Computed values

DFT (r2SCAN) gives interstitial B paired with interstitial H in Cu (Fm3̄m) (108-site cell, pair separation 4.37 Å, no common host neighbours, B with 6 and H with 6 Cu neighbours) (remark: not checked against measurements; the lone B has another site of nearly the same energy) a binding energy (positive for attraction) of 0.010 eV.